Computed values

Q: What does DD-PBE0 on HSE06 geometries give for the Sn_C–Mg_C complex in C (space group Fd-3m) (charge +2, spin 1, about C3v symmetry, nucleus: C with 3 C at 1.49 to 1.62 Å, 1 Mg at 1.87 Å and 1 Sn at 2.29 Å, 3.1 Å from the atom with the most spin, mean of 3 alike) (remark: probably depends on the cell's size)?
A: The isotropic ¹³C hyperfine coupling a is 19.1 MHz, the axial ¹³C hyperfine coupling b (A∥ = a + 2b) is 9.78 MHz and the net spin on the atom (in its Voronoi cell) is 0.158 electrons.

Task: estimate the PBEsol on HSE06 geometries result for the Mg_Si–B_Si complex in 4H-SiC (space group P63mc) (4H polytype, charge 0, spin 3/2, on the quasi-cubic site of Si and the quasi-cubic site of Si, about C1 symmetry, nucleus: C with 1 B at 1.67 Å, 2 Si at 1.88 to 1.89 Å and 1 Mg at 2.12 Å, with the most spin) (remark: the ground state is unsure).
Answer: isotropic ¹³C hyperfine coupling a 14.4 MHz, axial ¹³C hyperfine coupling b (A∥ = a + 2b) 13.2 MHz and net spin on the atom (in its Voronoi cell) 0.470 electrons